Simulation summary

formula & space group & method & result \\
\hline
orthorhombic Y2Ni2In & Cmmm & PBEsol & bulk modulus 87 GPa \\
Zr5HgCdPbB8 & P3m1 & r2SCAN & volumetric mass density 8.12 g/cm³; E_hull (compound itself excluded from the hull) 42 meV atom⁻¹; cohesion energy 5.95 eV per atom; N(EF) 0.21 per eV per atom \\